AlTi$_2$C [P6$_3$/mmc], He bound to the Ti vacancy by r2SCAN+rVV10 on rescaled r2SCAN geometries (remark: not checked against measurements; the lone vacancy reconstructs, with one Al atom moved from its own site to a site of Ti) -> common logarithm of the vacancy content per matrix atom that puts half of the He in He–vacancy complexes at 100 °C -26.0, common logarithm of the vacancy content per matrix atom that puts half of the He in He–vacancy complexes at 400 °C -14.7, common logarithm of the vacancy content per matrix atom that puts half of the He in He–vacancy complexes at 800 °C -9.4
tantalum metal [P4$_2$/mnm], vacancy-trapped helium, minimum-energy site among the crystallographically distinct Ta positions by r2SCAN+rVV10 on rescaled r2SCAN geometries (remark: not checked against measurements) -> common logarithm of the vacancy content per matrix atom that puts half of the He in He–vacancy complexes at 100 °C -20.5, common logarithm of the vacancy content per matrix atom that puts half of the He in He–vacancy complexes at 400 °C -11.5, common logarithm of the vacancy content per matrix atom that puts half of the He in He–vacancy complexes at 800 °C -7.4